Calculated properties

[r2SCAN+SOC] MgZrN2 (101) surface [I41/amd, no. 141], 12.0 Å thick: calculated Eg = 1.6 eV
[HSE06 hybrid DFT] antifluorite Mg2Ge [Fm-3m], (110) surface, 11.2 Å film: calculated Eg = 0.6 eV; vs experiment: bulk Mg2Ge (Fm-3m): band gap = 0.53 eV (300 K, indirect)
[HSE06 hybrid DFT] NbW2Ge2Si4 (110) surface [I4mm, no. 107], 9.2 Å thick: calculated Eg = 0.0 eV
[r2SCAN meta-GGA] HfZr4C4N (110) surface [I4/mmm, no. 139], 7.0 Å thick: calculated Eg = 0.0 eV
[MGGAC] AuAgSb (110) surface [F-43m, no. 216], 13.6 Å thick: calculated Eg = 0.0 eV
[HSE06 hybrid DFT] NaCa2NSe [P4/mmm]: calculated Eg = 1.4 eV
[MGGAC] CsBr3 [Pnma, no. 62]: calculated Eg = 3.1 eV
[HSE06 hybrid DFT] Mg4RhPd2Au [R-3m, no. 166]: calculated Eg = 0.0 eV
[r2SCAN meta-GGA] Pt7Ni2, film, in (11-20) orientation,, thickness ≈ 7 Å, indexed as {211} in the underlying cubic cell, Ir substituted for the outermost Pt: calculated Eg = 0.0 eV
[HSE06 hybrid DFT] Rb2SrSn2Se4 (010) surface [C2/m, no. 12], 6.3 Å thick: calculated Eg = 2.3 eV
[DFT (PBEsol)] SrAgCu [I-4m2], (100) surface, 8.5 Å film: calculated Eg = 0.0 eV
[HSE06 hybrid DFT] ordered Na1.5Li0.5CuAs [Pm, no. 6]: calculated Eg = 1.1 eV
[HSE06 hybrid DFT] stannite Cu2CdGeS4 (100) surface, 13.6 Å thick: calculated Eg = 1.6 eV; vs experiment: bulk Cu2CdGeS4 (wurtz-stannite, Pmn21): band gap = 2.0 eV (300 K, average or recommended value)
[DD-PBE0] HfCl2 [Cm, no. 8]: calculated Eg = 1.3 eV
[HSE06 hybrid DFT] ScCr2Te4 (001) surface [C2/m, no. 12], 12.2 Å thick: calculated Eg = 0.0 eV
[DFT-LDA] CaLa2Ni4Ga2 [C2/m], (110) surface, 7.6 Å film: calculated Eg = 0.0 eV